Calculated properties

At the RPBE + Boltzmann transport level, WNi4 [I4/m] (remark: the same calculation in r2SCAN missed its lab check) shows an electron-phonon resistivity at 373 K along [100] of 45.7 μΩ·cm, an electron-phonon resistivity at 373 K along [001] of 27.7 μΩ·cm and a phonon-limited electrical resistivity at 373 K, averaged over directions of 37.5 μΩ·cm.
At the RPBE + Boltzmann transport level, Nb3B4 [Immm] (remark: the same calculation in r2SCAN missed its lab check) shows an electron-phonon resistivity at 373 K along [100] of 11.4 μΩ·cm, a ρ_b(373 K), phonon-limited of 14.9 μΩ·cm, an electron-phonon resistivity at 373 K along [001] of 16.3 μΩ·cm and a phonon-limited electrical resistivity at 373 K, averaged over directions of 13.9 μΩ·cm.